Compound, Case, Theory, Remark, Result
amorphous ternary oxide containing indium and zinc in a mole ratio of 1 to 1, "O atom (bonded to 2 In and 2 Zn; 3.49 Å from the defect) at an O vacancy (charge 0; the missing O was bonded to 1 In and 3 Zn; nearest metals In at 1.5 Å, Zn at 1.9 Å, Zn at 2.2 Å, Zn at 2.9 Å and Zn at 3.3 Å)", r2SCAN meta-GGA, such values missed their lab check; a learned potential made the glass, oxygen-17 quadrupolar coupling C_Q -3.55 MHz; quadrupole asymmetry parameter η 0.08
amorphous ternary oxide containing indium and zinc in a mole ratio of 2 to 1, "O atom (bonded to 3 In and 1 Zn at 2.16 to 2.32 Å), defect-free, quenched sample 6", r2SCAN meta-GGA, such values missed their lab check; a learned potential made the glass, oxygen-17 quadrupolar coupling C_Q -2.86 MHz; quadrupole asymmetry parameter η 0.57
amorphous ternary oxide containing gallium and zinc in a mole ratio of 5 to 1, "O atom (bonded to 2 Ga and 1 Zn; 3.13 Å from the defect) at an O vacancy (charge +2; the missing O was bonded to 3 Ga; nearest metals Ga at 1.7 Å, Ga at 2.4 Å, Ga at 2.7 Å, Ga at 2.9 Å and Ga at 3.2 Å)", LAK on r2SCAN geometries, such values missed their lab check; a learned potential made the glass, oxygen-17 quadrupolar coupling C_Q 5.98 MHz
amorphous In-Zn oxide (In:Zn = 1:2), "O atom (bonded to 1 In and 3 Zn; 3.46 Å from the defect) at interstitial H (charge +1; as a hydroxyl; nearest metals Zn at 2.4 Å, Zn at 2.5 Å, Zn at 2.5 Å, In at 2.6 Å and Zn at 2.6 Å)", r2SCAN meta-GGA, such values missed their lab check; a learned potential made the glass, oxygen-17 quadrupolar coupling C_Q -2.27 MHz; quadrupole asymmetry parameter η 0.24
amorphous 3:2:1 indium-gallium-zinc oxide, "O atom (bonded to 3 In and 1 Ga at 2.09 to 2.24 Å), defect-free, quenched sample 4", r2SCAN meta-GGA, such values missed their lab check; a learned potential made the glass, oxygen-17 quadrupolar coupling C_Q 2.62 MHz; quadrupole asymmetry parameter η 0.42
amorphous 2:1:3 indium-gallium-zinc oxide, "O atom (bonded to 1 In, 1 Ga and 2 Zn at 1.94 to 2.17 Å), defect-free, quenched sample 4", HSE06 on r2SCAN geometries, "such values missed their lab check; a learned potential made the glass; the sign means little, as η is near 1", oxygen-17 quadrupolar coupling C_Q 1.11 MHz
amorphous ternary oxide containing indium and gallium in a mole ratio of 1 to 1, "O atom (bonded to 1 In and 2 Ga; 2.89 Å from the defect) at an O vacancy holding one H (charge -1; as H on metal; the missing O was bonded to 3 In and 1 Ga; nearest metals Ga at 1.5 Å, In at 2.4 Å, In at 2.4 Å, In at 2.5 Å and Ga at 3.6 Å)", r2SCAN meta-GGA, "such values missed their lab check; a learned potential made the glass; it may ionize in a larger cell; metals trap two of the electrons, and in HSE06 such forms are almost never as stable as charge +1", oxygen-17 quadrupolar coupling C_Q 4.58 MHz; quadrupole asymmetry parameter η 0.54
amorphous Ga-Zn oxide (Ga:Zn = 1:1), "O atom (bonded to 3 Ga; 2.75 Å from the defect) at interstitial H (charge -1; as a hydroxyl; nearest metals Zn at 2.5 Å, Ga at 2.6 Å, Ga at 2.6 Å, Zn at 2.7 Å and Zn at 2.9 Å)", HSE06 on r2SCAN geometries, such values missed their lab check; a learned potential made the glass; metals trap two of the electrons, oxygen-17 quadrupolar coupling C_Q 5.98 MHz
amorphous-phase In2O3, "O atom (bonded to 4 In; 2.69 Å from the defect) at an O vacancy holding one H (charge +1; as H on metal; the missing O was bonded to 4 In; nearest metals In at 2.0 Å, In at 2.1 Å, In at 2.2 Å, In at 2.9 Å and In at 3.5 Å)", HSE06 on r2SCAN geometries, such values missed their lab check; a learned potential made the glass, oxygen-17 quadrupolar coupling C_Q 3.19 MHz
amorphous 1:4:1 indium-gallium-zinc oxide, "O atom (bonded to 3 Ga; 2.28 Å from the defect) at an O vacancy holding two H (charge +2; as one H on metal and a hydroxyl; the missing O was bonded to 1 In, 1 Ga and 1 Zn; nearest metals Ga at 2.1 Å, Zn at 2.2 Å, In at 2.7 Å, Ga at 2.8 Å and Zn at 3.1 Å)", HSE06 on r2SCAN geometries, such values missed their lab check; a learned potential made the glass, oxygen-17 quadrupolar coupling C_Q 5.97 MHz
amorphous 1:1:2 indium-gallium-zinc oxide, "O atom (bonded to 2 Ga and 1 Zn; 2.51 Å from the defect) at interstitial H (charge -1; as H on metal; nearest metals Zn at 1.7 Å, Ga at 1.7 Å, Zn at 2.6 Å, Ga at 3.2 Å and In at 3.3 Å)", HSE06 on r2SCAN geometries, such values missed their lab check; a learned potential made the glass; usually not the lowest form at this charge; includes a lasting rearrangement of the glass, oxygen-17 quadrupolar coupling C_Q 5.55 MHz
amorphous ternary oxide containing indium and zinc in a mole ratio of 1 to 3, "O atom (bonded to 1 In and 3 Zn; 2.75 Å from the defect) at an O vacancy (charge +2; the missing O was bonded to 2 In and 2 Zn; nearest metals Zn at 2.1 Å, Zn at 2.5 Å, In at 2.5 Å, Zn at 2.9 Å and In at 2.9 Å)", LAK on r2SCAN geometries, such values missed their lab check; a learned potential made the glass; includes a lasting rearrangement of the glass, oxygen-17 quadrupolar coupling C_Q -2.16 MHz